compound & symmetry & theory & result \\
\hline
Sr2CaZn2 & P4/mbm & r2SCAN & zz component of the Sr electric-field-gradient tensor in its principal axis system 3.00 ×10²¹ V/m²; EFG asymmetry (Sr) 0.06; Sr quadrupolar coupling constant C_Q (absolute value) 22.1 MHz; frequency of the uppermost Sr NQR line 3.68 MHz; zz component of the Ca electric-field-gradient tensor in its principal axis system 0.92 ×10²¹ V/m²; EFG asymmetry (Ca) 0.00 \\
CH3NH3AsO2·H2O & P21 & r2SCAN+rVV10 & elastic stiffness constant C11 25.8 GPa; elastic stiffness constant C12 19.2 GPa; elastic stiffness constant C13 17.2 GPa; elastic stiffness constant C22 57.0 GPa; elastic stiffness constant C23 16.4 GPa; elastic stiffness constant C33 28.8 GPa \\
Co3GaHf2 & P63/mmc & r2SCAN & ⟨ε_2^inter⟩ (800–2500 nm) 52 \\
PTeTi2 & R3m & r2SCAN & density of states at the Fermi level 0.65 per eV per atom \\
Ga2NiPdSr & I-4m2 & r2SCAN & elastic shear modulus 17.3 GPa; elastic modulus 47.9 GPa; Poisson's ratio σ 0.38; density ρ 6.78 g/cm³; incompressibility K 67.4 GPa; universal anisotropic index 3.0 \\
AuSnZnZr & Pmmm & r2SCAN & ⟨ε_2^inter⟩ (800–2500 nm) 21 \\
O6PtSr2Zn & R-3 & r2SCAN & saturation magnetisation μ_0M_s 0.19 T; spin polarisation at the Fermi level -98 % \\
CoHf3Si3 & C2/m & r2SCAN & Hf-5d N(E_F) per eV per Hf atom 0.48; Co-3d N(E_F) per eV per Co atom 0.60; Si-3p N(E_F) per eV per Si atom 0.089 \\
C3OS3Sc8 & R-3m & r2SCAN & ⟨ε_2^inter⟩ (800–2500 nm) 13 \\
Th6TcIn2 & P-62m & r2SCAN & imaginary part of the interband dielectric function at 3 eV 14; imaginary part of the interband dielectric function at 5 eV 6.6 \\
Hf2ZnSi2 & C2/m & r2SCAN & unscreened Drude plasma energy 2.36 eV; lowest unscreened intraband plasma energy over electric-field directions 2.09 eV; lowest bulk plasmon energy 18.13 eV; solar absorptance α_s (opaque) 45 %; visible transmittance T_vis at a film thickness of 10 nm 22 %; spectral extent of optical hyperbolicity 0.00 eV \\
Ga4La2Ni3Ru & P-4m2 & r2SCAN & density of states at the Fermi level 0.54 per eV per atom \\
GaGeTi6 & P-6m2 & r2SCAN & unscreened Drude plasma energy 2.43 eV; lowest unscreened intraband plasma energy over electric-field directions 2.17 eV; lowest bulk plasmon energy 16.60 eV; solar absorptance α_s (opaque) 42 %; visible transmittance T_vis at a film thickness of 10 nm 21 %; spectral extent of optical hyperbolicity 0.00 eV \\
Ag3SnTe2 & C2/m & r2SCAN+rVV10 & average QTAIM atomic volume of Ag 22.1 Å^3; average QTAIM atomic volume of Sn 31.0 Å^3; average QTAIM atomic volume of Te 33.6 Å^3 \\
Cs2GaTiI6 & Immm & r2SCAN+U+rVV10 & b-axis hole mass m_h,b 0.62 m₀; hole effective mass along the a axis 0.65 m₀; c-axis hole effective mass 0.70 m₀ \\
CdGa2Br6 & C2/c & r2SCAN+rVV10 & conduction-band effective mass along c 1.3 m₀; electron m* (∥ b) 1.6 m₀; effective mass of electrons normal to the (100) plane 2.5 m₀ \\